Computed values

With PBE, we obtain for B substituting for C (site 2 of 3) in 6H-SiC (P63mc) (1 in 24) (remark: doubtful) a ΔE_sub of 2.11 eV.
With LDA, we obtain for As incorporated on the Se sublattice (As(Se)) in TiZrS3Se (P3m1) (substituted fraction x = 1/4) (remark: doubtful: it includes the strain energy of another functional's geometry) a ΔE_sub of 1.75 eV.